Computed values

RPBE predicts that the indium gallium antimonide InGaSb₂ (Pmmn) (at 8 GPa) has a density of states within about 0.2 eV of the Fermi level of 0.394 states/eV per atom.